First-principles data

AlAsInP in Pmm2
functional: PBE0@PBE
computed band gap: 2.26 eV

As2In3Sb in P3m1
functional: HSE06 hybrid DFT
computed band gap: 0.00 eV

PbTiSe3, sheet
functional: DFT (PBE)
computed band gap: 0.00 eV

SiO2 in Pna21
functional: HSE06@PBE
computed band gap: 7.44 eV
expt.: SiO2 (quartz, P3121): band gap 9.0 eV (approximate)

ordered Hf0.25Zr0.75Se2 in I-42m
functional: SCAN
computed band gap: 0.81 eV

Ge2N4Sn in Imma, (001) in-plane biaxial strain of +0.75%
functional: HSE06@PBE
computed band gap: 1.41 eV

CuPt-ordered In2PAs in R3m
functional: DFT (PBEsol)
remark: doubtful: the gap is so narrow that the bands may be crossed or inverted
computed band gap: 0.04 eV

Fe2Mn9Pt in P4/mmm, in the Fe2PtNi9 lattice
functional: DFT (PBEsol)
remark: doubtful
computed band gap: 0.00 eV

ordered Mg0.75Zn0.25O in R-3m
functional: HSEsol
computed band gap: 5.07 eV

ordered Ge0.2Si0.8C in I-4, uniaxial [110] strain of -2%
functional: GFN1-xTB (tight binding)
computed band gap: 1.96 eV

cubic CsF3Pb, (001)-plane biaxial strain: +1.5%, cell clamped out of plane
functional: HSE06@PBE
computed band gap: 4.09 eV

hexagonal Si3V5
functional: LAK
computed band gap: 0.00 eV
expt.: Si3V5 (I4/mcm): band gap 0 eV (metallic, no gap)